Calculated properties

Compound  System  Method  R(Ga-N) in the transition-state geometry, new bond [Å]  R(Ga-H) in the transition-state geometry, new bond [Å]  TS bond length of the N–H bond that is cleaved [Å]  Lower limit of the transition-state imaginary frequency [cm⁻¹]
H-covered AlN(000-1)  reaction GaH(g) + H* → GaH2* (insertion in a surface bond) at a surface N atom, H on three top atoms in four, 1.00 nm² cell  r²SCAN+rVV10  3.07  1.72  1.61  985